[r2SCAN+rVV10] hydroxylated α-cristobalite SiO2(101) (single silanols, 4.9 OH/nm²), reaction O-Al(NMe2)2* + NH3 → O-Al(NH2)(NMe2)* + HNMe2 (co-reactant's ligand exchange; following O-H* + Al(NMe2)3 → O-Al(NMe2)2* + HNMe2; the grafted Al is bonded to one O and one OH of the surface), periodic cell with a 1.63 nm² cross section (remark: the saddle covers only a later part of the step): lower bound on the imaginary frequency of the transition state = 232 1/cm
[r2SCAN+rVV10] Si(100)-(2×1), with one Cl on each dimer atom, etch step Cl2(g) → Cl (on a further Si) + Cl (on a further Si and its neighbour Si), with the surface's Si-Si parted (the first reaction of Cl2 near the C-Si dimer bond of (*Si)2(*SiCl)CCl; C in place of the reacting Si atom), 1.18 nm² cell (remark: so low a frequency is only rough): lower bound on the imaginary frequency of the transition state = 134 1/cm